Calculated properties

Formula, Space group, Case, Functional, Remark, Result
zinc-blende GaAs, F-43m, "F on As's site, charge +2", DFT-r2SCAN, such values missed their lab check; one k-point can split like atoms by about 0.3 eV, initial-state As 3d binding-energy shift from the perfect crystal (mean over 4 atoms 3.5 Å from the defect's centre) 0.45 eV; initial-state As 3d binding-energy shift from the perfect crystal (one atom 3.9 Å from the defect's centre) 0.52 eV; initial-state As 3d binding-energy shift from the perfect crystal (one atom 4.0 Å from the defect's centre) 0.52 eV; initial-state As 3d binding-energy shift from the perfect crystal (mean over 2 atoms 4.1 Å from the defect's centre) 0.58 eV; initial-state As 3d binding-energy shift from the perfect crystal (mean over 2 atoms 4.7 Å from the defect's centre) 0.58 eV
CuAu-I ordered GaInAs₂, -, "O(As), q = +1, mostly random alloy modeled by alternating In/Ga (001) layers", DFT-r2SCAN, such values missed their lab check; one k-point can split like atoms by about 0.3 eV, initial-state As 3d binding-energy shift from the perfect crystal (one atom 3.6 Å from the defect's centre) 0.09 eV; initial-state As 3d binding-energy shift from the perfect crystal (mean over 2 atoms 3.8 Å from the defect's centre) 0.21 eV; initial-state As 3d binding-energy shift from the perfect crystal (mean over 2 atoms 3.9 Å from the defect's centre) 0.15 eV; initial-state As 3d binding-energy shift from the perfect crystal (mean over 2 atoms 4.1 Å from the defect's centre) 0.29 eV; initial-state As 3d binding-energy shift from the perfect crystal (mean over 2 atoms 4.3 Å from the defect's centre) 0.26 eV; initial-state As 3d binding-energy shift from the perfect crystal (mean over 2 atoms 4.6 Å from the defect's centre) 0.36 eV